Calculated properties

Compound; Case; Functional; Remark; Net Co growth per cycle (100 °C) [atoms/nm²]
thermal ALD of cobalt films on Co(0001) from Co(CH₂CHCH₂)(CO)₃, with O₃ as the second reactant; doses: 10 Pa for 2 s then 100 Pa for 10 s, with 5 s purges; a mean-field microkinetic model on r²SCAN+rVV10//rev-vdW-DF2 (worse than guessing on published processes); "this model missed its lab check; the growth of metal is probably false, as such processes give oxides; the model has no sink for the precursor's carbon, so any that stays limits growth; saturation is unsure, as dense layers rebuild the surface; self-limited growth, with solid C favoured"; 3.0